First-principles data

compound; system; method; remark; e²qQ/h (⁹¹Zr) [MHz]
monoclinic ZrO₂; La-Nb pair (La_Zr–Nb_Zr), charge -1, spin 1/2, about C1 symmetry, nucleus: Zr with 7 O at 2.06 to 2.27 Å, 3.4 Å from the atom with the most spin; DD-PBE0 on HSE06 geometries; not checked against measurements; -23.6